r2SCAN+rVV10 predicts that B1-phase AlN with Sc occupying 37.5% of cation sites (zero pressure, one Al₃₀Sc₁₈N₄₈ SQS) has a volume/cation of 18.96 Å³.
r2SCAN+rVV10 predicts that polar orthorhombic (Pca21) Hf0.5Zr0.5O2 with Ce on 6.25% of the cation sites ((111) film at +1% biaxial strain, one quasi-random Hf15Zr15Ce2O64 cell, lowest unconstrained path found for polarization reversal in 32 formula units) has a volume per cation site (TS) of 34.21 Å³ and a calculated energy band gap (at the transition state) of 2.55 eV.
r2SCAN+rVV10 predicts that Al₀.₇₅Sc₀.₂₅N (wurtzite), La content 8.33% of cation sites ((0001) film, biaxial strain ε = 0%, one Al₃₂Sc₁₂La₄N₄₈ quasirandom cell, lowest-lying unconstrained +P to −P path found, 48 f.u.) has a volume per cation site (TS) of 24.45 Å³, a c/a ratio in the transition-state geometry of 1.583 and a calculated energy band gap (at the transition state) of 3.03 eV.
r2SCAN+rVV10 gives hexagonal wurtzite Zn₀.₆₇Mg₀.₃₃O with 2.08% oxygen deficiency in the form of uncompensated vacancies (σ = 0, Zn₃₂Mg₁₆O₄₇ SQS (one configuration), lowest path found for P reversal of 48 f.u., no constraint on the path) a volume per cation site (TS) of 22.35 Å³, a c/a ratio in the transition-state geometry of 1.324 and a calculated energy band gap (at the transition state) of 1.71 eV.
r2SCAN+rVV10 gives polar orthorhombic Hf₀.₅Zr₀.₅O₂ with Ge substituting for 6.25% of the cations (-2% biaxial strain relative to the polar phase's (111) plane, lowest-energy orientation for this phase, one Hf₁₅Zr₁₅Ge₂O₆₄ SQS cell) a volume/cation of 32.69 Å³ and an average biaxial film stress σf (compressive negative) of -8.3 GPa.
r2SCAN+rVV10 gives O-deficient, Al-doped monoclinic HfO₂ (P21/c), 12.5% of cation sites holding Al and 3.12% of O sites empty for charge neutrality (-2% biaxial strain relative to the polar phase's (001) plane, lowest-energy orientation for this phase, one Hf₂₈Al₄O₆₂ SQS cell) a volume/cation of 32.55 Å³ and an average biaxial film stress σf (compressive negative) of -5.5 GPa.
r2SCAN+rVV10 gives the polar Pca2₁ phase of ZrO₂ with 6.25 cat.% Gd and compensating vacancies on 1.56% of O sites (Zr₃₀Gd₂O₆₃ SQS (one configuration), (111) film strained biaxially by +1%, collective polarization reversal, o-t-o path) (remark: the tetragonal structure is distorted; 4f levels left out) a volume per cation site (TS) of 34.67 Å³ and a calculated energy band gap (at the transition state) of 4.18 eV.
r2SCAN+rVV10 gives the polar Pca2₁ phase of ZrO₂ with 3.12 cat.% Sr and compensating vacancies on 1.56% of O sites ((001) film, biaxial strain ε = +1%, one Zr₃₁SrO₆₃ quasirandom cell, lowest-lying unconstrained +P to −P path found, 32 f.u.) a volume per cation site (TS) of 34.88 Å³ and a calculated energy band gap (at the transition state) of 3.98 eV.